Relaxed structures from a DFT study of Nb on W's site beside C on S's site in free-standing monolayer 2H-WS2

They can include metastable forms and reference structures, such as a clean host or a free molecule. Learned potentials proposed many of the starting structures, and made any amorphous part.

A slab (CNbS161W80, charge -2, net moment 1 μB), relaxed in r2SCAN+rVV10:
243
Lattice="28.5298 0 0 -14.2649 24.7075 0 0 0 19" pbc="T T F"
S 0 1.881 7.821
S 3.182 1.824 7.993
S 6.346 1.826 8.03
S 9.511 1.828 8.047
S 19.018 1.828 8.049
S 22.184 1.826 8.03
S 25.348 1.824 7.992
S -1.593 4.614 7.981
S 1.593 4.614 7.981
S 4.757 4.579 8.026
S 7.925 4.574 8.044
S 20.605 4.574 8.044
S 23.773 4.579 8.025
S -3.172 7.338 8.027
S 3.172 7.337 8.027
S 6.339 7.324 8.044
S 22.191 7.324 8.044
S 0 7.35 8.012
S -4.755 10.072 8.047
S -1.586 10.079 8.04
S 1.586 10.079 8.04
S 4.755 10.072 8.047
S -3.169 12.817 8.05
S 0 12.819 8.048
S 3.169 12.817 8.05
S -9.502 18.297 8.046
S -6.333 18.299 8.05
S 6.333 18.299 8.05
S 9.502 18.297 8.047
S 12.677 18.3 8.044
S 15.853 18.3 8.044
S -11.079 21.032 8.029
S -7.913 21.039 8.04
S -4.748 21.043 8.048
S 4.748 21.043 8.048
S 7.913 21.039 8.04
S 11.079 21.032 8.029
S 14.265 21.043 8.03
S -12.63 23.755 7.971
S -9.485 23.78 8.016
S -6.328 23.787 8.04
S 6.328 23.787 8.04
S 9.485 23.78 8.016
S 12.63 23.755 7.971
S 12.68 1.829 8.053
S 15.85 1.829 8.053
S 11.094 4.574 8.053
S 14.265 4.574 8.055
S 17.435 4.574 8.053
S 9.508 7.32 8.052
S 12.679 7.32 8.055
S 15.851 7.32 8.055
S 19.021 7.32 8.052
S 7.923 10.067 8.052
S 11.094 10.066 8.055
S 14.265 10.066 8.055
S 17.436 10.066 8.055
S 20.606 10.067 8.052
S -6.338 12.813 8.053
S 6.338 12.813 8.053
S 9.508 12.812 8.054
S 12.679 12.812 8.055
S 15.851 12.812 8.055
S 19.022 12.812 8.054
S -7.921 15.555 8.053
S -4.752 15.557 8.052
S -1.584 15.559 8.052
S 1.584 15.559 8.052
S 4.752 15.557 8.052
S 7.921 15.555 8.053
S 11.092 15.556 8.052
S 14.265 15.557 8.052
S 17.437 15.556 8.052
S -3.166 18.301 8.052
S 0 18.302 8.053
S 3.166 18.301 8.052
S -1.583 21.045 8.052
S 1.583 21.045 8.052
S -3.165 23.79 8.05
S 0 23.791 8.053
S 3.165 23.79 8.05
Nb 0 0.052 9.511
W -1.53 2.745 9.508
W 1.529 2.745 9.509
W 12.681 -0.002 9.615
W 15.849 -0.002 9.615
W 4.745 2.74 9.574
W 7.919 2.741 9.604
W 11.093 2.743 9.614
W 14.265 2.743 9.616
W 17.437 2.743 9.614
W 20.611 2.741 9.604
W 23.785 2.74 9.574
W -3.163 5.499 9.574
W 0 5.507 9.551
W 3.163 5.499 9.574
W 6.333 5.488 9.599
W 9.506 5.488 9.611
W 12.679 5.489 9.616
W 15.851 5.489 9.616
W 19.024 5.488 9.612
W 22.196 5.488 9.599
W -4.749 8.238 9.603
W -1.583 8.244 9.591
W 1.583 8.244 9.591
W 4.749 8.238 9.603
W 7.921 8.235 9.612
W 11.093 8.235 9.616
W 14.265 8.235 9.617
W 17.437 8.235 9.616
W 20.609 8.235 9.612
W -6.337 10.982 9.613
W -3.168 10.986 9.609
W 0 10.987 9.606
W 3.168 10.986 9.609
W 6.337 10.982 9.613
W 9.507 10.981 9.616
W 12.679 10.981 9.617
W 15.851 10.981 9.617
W 19.022 10.981 9.616
W -7.922 13.727 9.616
W -4.753 13.728 9.615
W -1.584 13.73 9.613
W 1.584 13.73 9.613
W 4.753 13.728 9.615
W 7.922 13.727 9.616
W 11.093 13.727 9.616
W 14.265 13.728 9.616
W 17.437 13.727 9.616
W -9.505 16.471 9.613
W -6.336 16.471 9.615
W -3.168 16.472 9.615
W 0 16.473 9.615
W 3.168 16.472 9.615
W 6.336 16.471 9.615
W 9.505 16.471 9.613
W 12.678 16.474 9.611
W 15.851 16.474 9.611
W -11.087 19.216 9.603
W -7.918 19.215 9.609
W -4.751 19.215 9.613
W -1.583 19.216 9.615
W 1.583 19.216 9.615
W 4.751 19.215 9.613
W 7.918 19.215 9.609
W 11.087 19.216 9.604
W 14.265 19.221 9.6
W -12.667 21.959 9.577
W -9.5 21.959 9.593
W -6.334 21.959 9.606
W -3.167 21.96 9.613
W 0 21.961 9.615
W 3.167 21.96 9.613
W 6.334 21.959 9.606
W 9.5 21.959 9.593
W 12.667 21.959 9.577
W -11.083 24.697 9.558
W -7.92 24.703 9.593
W -4.753 24.705 9.609
W 4.753 24.704 9.609
W 7.92 24.702 9.592
W 11.083 24.697 9.558
C 0 1.885 10.54
S 3.105 1.832 11.102
S 25.425 1.832 11.102
S -1.558 4.546 11.111
S 1.558 4.546 11.111
S 4.732 4.565 11.143
S 23.798 4.565 11.142
S 0 7.31 11.143
S 14.265 21.067 11.142
S -12.671 23.811 11.134
S -9.516 23.798 11.146
S 9.516 23.798 11.145
S 12.671 23.811 11.133
S 6.317 1.828 11.154
S 9.501 1.828 11.171
S 12.678 1.829 11.177
S 15.852 1.829 11.177
S 19.028 1.828 11.171
S 22.213 1.827 11.153
S 7.913 4.571 11.167
S 11.09 4.573 11.176
S 14.265 4.574 11.178
S 17.44 4.573 11.176
S 20.617 4.571 11.167
S -3.158 7.312 11.155
S 3.158 7.312 11.155
S 6.33 7.315 11.167
S 9.504 7.318 11.175
S 12.678 7.319 11.178
S 15.852 7.319 11.178
S 19.026 7.318 11.175
S 22.2 7.315 11.167
S -4.749 10.063 11.171
S -1.582 10.063 11.165
S 1.582 10.063 11.165
S 4.749 10.063 11.171
S 7.92 10.064 11.176
S 11.092 10.065 11.178
S 14.265 10.066 11.179
S 17.437 10.065 11.178
S 20.61 10.064 11.176
S -6.337 12.811 11.177
S -3.167 12.811 11.175
S 0 12.811 11.174
S 3.167 12.811 11.175
S 6.337 12.811 11.177
S 9.508 12.812 11.178
S 12.679 12.813 11.178
S 15.851 12.813 11.178
S 19.022 12.812 11.178
S -7.922 15.558 11.177
S -4.752 15.557 11.178
S -1.584 15.557 11.178
S 1.584 15.557 11.178
S 4.752 15.557 11.178
S 7.922 15.558 11.177
S 11.094 15.561 11.175
S 14.265 15.562 11.174
S 17.436 15.561 11.175
S -9.507 18.305 11.171
S -6.337 18.303 11.175
S -3.168 18.302 11.178
S 0 18.302 11.178
S 3.168 18.302 11.178
S 6.337 18.303 11.175
S 9.507 18.305 11.172
S 12.68 18.312 11.166
S 15.85 18.312 11.166
S -7.924 21.05 11.166
S -4.754 21.047 11.174
S -1.585 21.046 11.178
S 1.585 21.046 11.178
S 4.754 21.047 11.174
S 7.924 21.05 11.166
S -11.092 21.055 11.156
S 11.093 21.055 11.156
S -6.344 23.792 11.166
S -3.171 23.791 11.175
S 0 23.791 11.178
S 3.171 23.791 11.175
S 6.344 23.792 11.166
